Calculated properties

EAM (force field) run on Zr4Al (space group I4/m) finished: volume = 23 Å³ per atom
HISS run on PbO (space group P4/nmm), rhodium-on-lead substitution, 1 of 16 replaced finished: net spin moment of the cell = 1 μB, largest spin moment on one atom = 0.680 μB
HISS run on Sr5Bi3O (space group Fmmm), neutral antisite strontium on the bismuth sublattice (site 1 of 3), 36-site supercell (remark: doubtful: the average over energy may be far from the value at the Fermi level itself, and can even change the other way) finished: density of states within about 0.4 eV of the Fermi level = 0.181 states/eV per atom
DFT (PBEsol) run on Ag7Zn2Ga2 (space group Imm2) (remark: without LO-TO splitting) finished: highest zone-center phonon = 184 cm⁻¹
DFT (PBEsol) run on Sr2Ca6Ir (space group Fm-3m), platinum-on-iridium substitution, 1 of 4 replaced finished: density of states within about 0.4 eV of the Fermi level = 0.898 states/eV per atom
PET-OMat-S (machine-learned potential) run on Mg2Pb2S3Se (space group Pm), neutral antisite selenium on the sulfur sublattice (site 3 of 3), supercell size: 32 atoms, reference: pure elements finished: formation energy = 0.2 eV
SevenNet-l3i5 (machine-learned potential) run on VPt2Pd (space group P4/mmm), neutral antisite vanadium on the palladium sublattice, supercell size: 32 atoms, reference: pure elements finished: formation energy = -0.7 eV
DFT-LDA run on ZrTi2V3C6 (space group C2/m), molybdenum-on-titanium substitution, 1 of 4 replaced (remark: doubtful: it includes the strain energy of another functional's geometry) finished: substitution energy = 1.8 eV
rVV10 run on Sn2As2Se5 (space group P-3m1), bromine-on-selenium substitution (next to 3 As), 1 of 20 replaced (remark: doubtful) finished: substitution energy = -0.3 eV
DFT (PBEsol) run on CoPdNi2 (space group P-6m2), (11-20) slab, slab thickness = 6.4 Å finished: density of states within about 0.2 eV of the Fermi level = 1.308 states/eV per atom, spin polarisation near the Fermi level = -71.38 %, largest spin moment on one atom = 2.009 μB
r2SCAN meta-GGA run on NaBa3Ta2O9 (space group P-3m1), neutral Ba vacancy (site 2 of 2), 45-atom cell finished: density of states within about 0.4 eV of the Fermi level = 0.732 states/eV per atom
HSE06 hybrid DFT run on CsTiSe2 (space group C2/c) finished: magnetic moment = 0.2 μB per atom
r2SCAN meta-GGA run on SrCa2TeO6 (space group R-3), neutral Sr vacancy, 40-atom cell finished: mean outward shift of the defect site's first shell of neighbours = -0.021 Å, largest shift of a host atom = 1.329 Å
optB88-vdW run on TiTaMoRh (space group F-43m), (110) slab, slab thickness = 6.6 Å (remark: doubtful: it includes the strain energy of another functional's geometry) finished: surface energy = 2.7 J/m²
DFT (PBEsol) run on Pt6Cu5Sb, thin (001)-oriented layer, roughly 12 angstroms thick, using the ordered phase's crystallographic axes finished: work function = 5.2 eV
TM run on BaSrAg2Zn2 (space group P-3m1), neutral vacancy on the strontium sublattice, supercell size: 24 atoms, reference: pure elements (remark: doubtful: it includes the strain energy of another functional's geometry) finished: formation energy = 2.9 eV
TM run on 1T-CoSe2, nanosheet, 1L finished: calculated band gap = 0.0 eV; vs observed: bulk CoSe2 (phase not stated): band gap 0 eV (a metal, no gap)
optB86b-vdW run on Th2S2SeH2, Bi substituting for Se in a sheet, 1 in 4 (remark: doubtful: it includes the strain energy of another functional's geometry) finished: substitution energy = 3.8 eV
BLYP run on PdAg3 (space group Pmmn), (100) slab, slab thickness = 9.3 Å finished: work function = 4.3 eV
PET-OMAD-S (machine-learned potential) run on Hf2Ti2N (space group Cmmm) finished: highest zone-centre vibration of the computed cell = 541.1 cm⁻¹
HSE06 hybrid DFT run on MoRu5 (space group Amm2), niobium-on-molybdenum substitution, 1 of 6 replaced finished: density of states within about 0.4 eV of the Fermi level = 0.668 states/eV per atom
DFT (PBEsol) run on Y6GaSb2 (space group P31m), neutral Ga-on-Sb antisite, 27-atom cell, from the pure elements finished: formation energy = 1.4 eV
BEEF-vdW run on ScCu2O4 (space group I41/a), neutral vacancy on the copper sublattice, 28-site supercell finished: density of states within about 0.4 eV of the Fermi level = 0.279 states/eV per atom, spin polarisation near the Fermi level = 3.84 %, net spin moment of the cell = 0.251 μB, largest spin moment on one atom = 0.081 μB
vdW-DF3-opt1 run on Pd6AuZn2 (space group Fmmm), (010) slab, slab thickness = 10.9 Å finished: work function = 5.2 eV
vdW-DF3-opt1 run on Ti5Co6Ni (space group Immm), (001) slab, slab thickness = 17.8 Å (remark: doubtful: it includes the strain energy of another functional's geometry) finished: surface energy = 2.5 J/m²
r2SCAN meta-GGA run on PtNi2Ga (space group I-4m2), (100) surface, 5.6 Å film finished: density of states within about 0.2 eV of the Fermi level = 1.192 states/eV per atom
r2SCAN meta-GGA run on Fe2Co3Pd3 (space group P-1) (remark: doubtful: it relaxed to a cell whose proportions differ from the given one's by over 8%) finished: magnetic moment = 1.6 μB per atom
r2SCAN+D3(BJ)-ATM run on BaZrF6 (space group Cmme), (110) slab, slab thickness = 15.8 Å finished: surface energy = 0.5 J/m²
DFT (PBEsol) run on GeS2 (space group I-42d), Bi substituting for S, 1 in 20 finished: net spin moment of the cell = 1 μB, largest spin moment on one atom = 0.314 μB
r2SCAN meta-GGA run on Mg6Ir2Rh (space group P-3m1) finished: density of states within about 0.2 eV of the Fermi level = 0.307 states/eV per atom
N12 run on NiCu8 (space group I4/mmm) (remark: doubtful: it includes the strain energy of another functional's geometry) finished: formation energy = 0.0 eV per atom
HSE06 hybrid DFT run on stannite Cu2ZnSnSe4, iridium-on-tin substitution, 1 of 4 replaced (remark: doubtful: it includes the strain energy of another functional's geometry) finished: substitution energy = 2.5 eV